| crystal | symmetry | method | remark | hole mass (harmonic mean over directions) [m_e] |
|---|---|---|---|---|
| CaMg₂CdO₄ | Cmmm, #65 | DFT (LDA) | doubtful | 0.884 |
| HHgOF | Pnma, #62 | AM05 | - | 1.466 |